DFT results

## LaBiAl2O6 in #146
DFT (LDA) results
elastic constant C33: 351.0 GPa
elastic constant C44: 106.4 GPa
Poisson's ratio (Hill average): 0.240
longitudinal speed of sound in a polycrystal: 6.515 km/s
transverse speed of sound in a polycrystal: 3.811 km/s
elastic Debye temperature: 572.3 K

## MgAg2ZrSe4 in #121
DFT-PBEsol results
elastic constant C33: 57.00 GPa
elastic constant C44: 8.57 GPa
Poisson's ratio (Hill average): 0.431
longitudinal speed of sound in a polycrystal: 3.533 km/s
transverse speed of sound in a polycrystal: 1.232 km/s
elastic Debye temperature: 139.7 K

## WMo4C5 in #187
DFT-PBEsol results
elastic constant C33: 907.0 GPa
elastic constant C44: 283.1 GPa
Poisson's ratio (Hill average): 0.220
longitudinal speed of sound in a polycrystal: 8.433 km/s
transverse speed of sound in a polycrystal: 5.050 km/s
elastic Debye temperature: 767.5 K

## HfRh2Zn in #123
DFT-PBEsol results
elastic constant C33: 288.7 GPa
elastic constant C44: 103.7 GPa
Drude plasma energy (mean over directions): 2.952 eV
Drude plasma energy (in the basal plane): 2.865 eV
Drude plasma energy (along c): 3.117 eV
resistivity times mean free path, ρλ (mean over directions): 36.41 10⁻¹⁶ Ω m²

## LaZrCo2 in #123
DFT-HSE06 results
elastic constant C33: 215.1 GPa
elastic constant C44: 19.61 GPa
Poisson's ratio (Hill average): 0.344

## Al4Ga2SbAs5 in #146
DFT-PBEsol results
elastic constant C33: 142.7 GPa
elastic constant C44: 29.90 GPa
highest zone-centre vibration of the computed cell: 354.5 cm⁻¹
energy of mixing from Al2GaSb3 and Al2GaAs3 in the R3 structure: 16.86 meV/atom
Poisson's ratio (Hill average): 0.267
Vickers hardness (empirical estimate): 5.591 GPa

## ScCuIn in #194
DFT-r2SCAN results
elastic constant C33: 108.0 GPa
elastic constant C44: 51.25 GPa
Drude plasma energy (mean over directions): 5.295 eV
Drude plasma energy (in the basal plane): 4.362 eV
Drude plasma energy (along c): 6.785 eV
resistivity times mean free path, ρλ (mean over directions): 10.68 10⁻¹⁶ Ω m²

## VIr5 in #123
DFT-PBEsol results
elastic constant C33: 580.0 GPa
elastic constant C44: 240.2 GPa
Poisson's ratio (Hill average): 0.254
longitudinal speed of sound in a polycrystal: 5.618 km/s
transverse speed of sound in a polycrystal: 3.227 km/s
elastic Debye temperature: 444.4 K

## Hf2NbCN2 in #107
DFT-PBEsol results
elastic constant C33: 608.0 GPa
elastic constant C44: 137.7 GPa
Drude plasma energy (mean over directions): 6.726 eV
Drude plasma energy (in the basal plane): 7.793 eV
Drude plasma energy (along c): 3.777 eV
resistivity times mean free path, ρλ (mean over directions): 8.908 10⁻¹⁶ Ω m²

## La3ZnGa2 in #123
DFT-PBEsol results
elastic constant C33: 74.27 GPa
elastic constant C44: 33.08 GPa
Drude plasma energy (mean over directions): 3.684 eV
Drude plasma energy (in the basal plane): 3.608 eV
Drude plasma energy (along c): 3.831 eV
resistivity times mean free path, ρλ (mean over directions): 16.03 10⁻¹⁶ Ω m²

## MgRh2NiC in #123
HISS results
elastic constant C33: 352.0 GPa
elastic constant C44: 84.14 GPa
Poisson's ratio (Hill average): 0.295
longitudinal speed of sound in a polycrystal: 6.654 km/s
transverse speed of sound in a polycrystal: 3.591 km/s
elastic Debye temperature: 521.0 K

## W3NbC2Si2 in #156
DFT-PBEsol results
elastic constant C33: 341.9 GPa
elastic constant C44: 192.4 GPa
Poisson's ratio (Hill average): 0.316
longitudinal speed of sound in a polycrystal: 5.857 km/s
transverse speed of sound in a polycrystal: 3.038 km/s
elastic Debye temperature: 431.4 K

## TiNbGeC in P63mc
DFT-PBEsol results
elastic constant C33: 306.4 GPa
elastic constant C44: 143.5 GPa
Poisson's ratio (Hill average): 0.283
longitudinal speed of sound in a polycrystal: 6.732 km/s
transverse speed of sound in a polycrystal: 3.703 km/s
elastic Debye temperature: 516.2 K

## PtSi4C4Sn in #156
DFT-r2SCAN results
elastic constant C33: 492.8 GPa
elastic constant C44: 25.37 GPa
Poisson's ratio (Hill average): 0.326

## Ba2La2InGa3Al4 in #107
DFT-r2SCAN results
elastic constant C33: 36.73 GPa
elastic constant C44: 19.91 GPa
Poisson's ratio (Hill average): 0.212
longitudinal speed of sound in a polycrystal: 3.503 km/s
transverse speed of sound in a polycrystal: 2.118 km/s
elastic Debye temperature: 231.2 K

## Ga4AlAsBi4 in R3m
DFT-PBEsol results
elastic constant C33: 85.79 GPa
elastic constant C44: 20.30 GPa
Poisson's ratio (Hill average): 0.285
longitudinal speed of sound in a polycrystal: 3.340 km/s
transverse speed of sound in a polycrystal: 1.830 km/s
elastic Debye temperature: 195.7 K

## RhMg in #166
DFT-r2SCAN results
elastic constant C33: 236.0 GPa
elastic constant C44: 62.43 GPa
highest zone-centre vibration of the computed cell: 309.7 cm⁻¹
Poisson's ratio (Hill average): 0.279
longitudinal speed of sound in a polycrystal: 5.533 km/s
transverse speed of sound in a polycrystal: 3.062 km/s

## Ti3TaZn2 in #164
DFT-PBEsol results
elastic constant C33: 249.8 GPa
elastic constant C44: 52.60 GPa
Drude plasma energy (mean over directions): 3.139 eV
Drude plasma energy (in the basal plane): 3.037 eV
Drude plasma energy (along c): 3.335 eV
resistivity times mean free path, ρλ (mean over directions): 11.55 10⁻¹⁶ Ω m²

## Sc2Au3In2 in R-3m
DFT-PBEsol results
elastic constant C33: 112.3 GPa
elastic constant C44: 12.44 GPa
Poisson's ratio (Hill average): 0.419
longitudinal speed of sound in a polycrystal: 3.299 km/s
transverse speed of sound in a polycrystal: 1.232 km/s
elastic Debye temperature: 151.6 K

## As2SSe2 in #166
rVV10 results
elastic constant C33: 46.07 GPa
elastic constant C44: 19.45 GPa
Poisson's ratio (Hill average): 0.242

## MgPtPd2 in #123
SOGGA11 results
elastic constant C33: 191.0 GPa
elastic constant C44: 76.26 GPa
Drude plasma energy (mean over directions): 5.944 eV
Drude plasma energy (in the basal plane): 5.670 eV
Drude plasma energy (along c): 6.459 eV
resistivity times mean free path, ρλ (mean over directions): 7.166 10⁻¹⁶ Ω m²

## Ge2S2SeTe in #156
rVV10 results
elastic constant C33: 40.64 GPa
elastic constant C44: 5.96 GPa
Poisson's ratio (Hill average): 0.360

## magnesium hafnate in #155
DFT-PBEsol results
elastic constant C33: 373.3 GPa
elastic constant C44: 94.07 GPa
Poisson's ratio (Hill average): 0.262
longitudinal speed of sound in a polycrystal: 6.269 km/s
transverse speed of sound in a polycrystal: 3.560 km/s
elastic Debye temperature: 513.9 K

## VWRuC in #187
DFT-PBEsol results
elastic constant C33: 558.1 GPa
elastic constant C44: 81.41 GPa
Poisson's ratio (Hill average): 0.312
longitudinal speed of sound in a polycrystal: 6.257 km/s
transverse speed of sound in a polycrystal: 3.271 km/s
elastic Debye temperature: 476.9 K